* c-CCHCH2CHCHCHCHCH/Cu(111): rev-vdW-DF2 closest C(ads)–Cu(surf) contact 2.00 angstrom, max. C-C bond length (adsorbate) 1.52 angstrom